## calcium tetrafluoroberyllate (CaBeF<sub>4</sub>) in I4<sub>1</sub>/a, No. 88, temperature: 300
Boltzmann equation in PET-MAD, on a structure that the potential relaxed and DFT didn't results
MLIP-BTE fraction of phonon thermal conductivity arising from intermode tunneling at 300 K: 9 %
τ<sub>4ph</sub>⁻¹/τ<sub>tot</sub>⁻¹ for heat-carrying phonons at T = 300 K (machine-learned potential, Boltzmann equation): 7 %
phonon MFP at 50% of cumulative κ<sub>L</sub> at 300 K from the Boltzmann transport equation with an MLIP: 10.7 nm

## Li<sub>2</sub>LuIr in F-43m, No. 216
r2SCAN results
ΔE<sub>f</sub>: -0.35 eV atom⁻¹

## ThGeO4 in I41/a
r2SCAN results
electron effective mass: 0.76 m_0

## Ta<sub>2</sub>CoSi<sub>2</sub> in P4/mbm, No. 127
PBE results
crystallographic density D<sub>x</sub>: 11.08 g/cm3
E<sub>hull</sub> (compound itself excluded from the hull): 176 meV atom⁻¹
cohesive energy per atom: 6.56 eV atom⁻¹
density of states at the Fermi energy: 0.92 per eV per atom

## KMn<sub>4</sub>As<sub>3</sub> in R-3m, No. 166
r²SCAN+rVV10 results
calculated VBM–CBM gap: 0.14 eV

## PtBa2Cl2 in No. 164
HSE06 results
calculated smallest direct gap: 3.16 eV

## Cu7Sb in P-6m2
r2SCAN results
cell volume per atom: 12.8 Å3/atom

## PaPt3 in Pm-3m
r2SCAN results
calculated VBM–CBM gap: 0.00 eV